First-principles data

PBE gives monoclinic magnesium zinc oxide (MgZn5O6) in Cm (biaxial ε∥ = +2.4%, (001) plane) a maximum first-shell bond length around zinc of 2.030 Å and a lattice strain perpendicular to the (001) planes of -2.364 %. PBEsol predicts that monoclinic cadmium zinc oxide (CdZn4O5) in Cm (biaxial ε∥ = -1.6%, (001) plane) has a maximum first-shell bond length around zinc of 1.982 Å and a lattice strain perpendicular to the (001) planes of 2.235 %. PBEsol predicts that monoclinic ZnC2Se2 in Pc (biaxial ε∥ = -2.4%, (010) plane) has a maximum first-shell bond length around zinc of 2.474 Å and a lattice strain perpendicular to the (010) planes of 1.684 %. PBE predicts that MgZnO2 in Pmn21 (-1.5% uniaxial strain along [001]) has a maximum first-shell bond length around zinc of 2.014 Å and a ⟨ε⊥⟩ of 0.473 %.